Computed values

MgAg2Zn [Imm2] by r²SCAN => formation energy -0.12 eV/atom
BiZnO2I [P21/m] by r2SCAN+rVV10 => formation energy -1.25 eV/atom
Y8Sc [I4/mmm, tetragonal] by r²SCAN => formation energy 0.08 eV/atom
La2Pd2GeAs [P-6m2, hexagonal] by r²SCAN => formation energy -1.20 eV/atom
chromium ditelluride [P63/mmc, hexagonal] by r2SCAN+rVV10 => formation energy -0.21 eV/atom
Rb4Zr6BCl18 [C2/m] by r2SCAN+rVV10 => formation energy -2.20 eV/atom
SrCo3(PO4)3 [Imma, orthorhombic] by r2SCAN+U => formation energy -2.32 eV/atom
Ba2Cu3ScO6 [P4/mmm, tetragonal] by r2SCAN+U => formation energy -2.12 eV/atom
BiMgIO6 [P312, trigonal] by r²SCAN => formation energy -1.26 eV/atom
Y6MgCo2 [Immm, orthorhombic] by r²SCAN => formation energy -0.05 eV/atom
Na3Sr3Bi2P [P-62m, hexagonal] by r2SCAN+rVV10 => formation energy -0.92 eV/atom
Ce3In [Pm-3m, cubic] by r²SCAN => formation energy -0.34 eV/atom
NaLi2NpI6 [R3, rhombohedral] by r2SCAN+rVV10 => formation energy -1.38 eV/atom
Ag2Zn [I4/mmm, tetragonal] by r²SCAN => formation energy -0.02 eV/atom
Rb3KBr4 [Pm-3m, cubic] by r2SCAN+rVV10 => formation energy -1.98 eV/atom
MgZrIr2 [P4/mmm, tetragonal] by r²SCAN => formation energy -0.80 eV/atom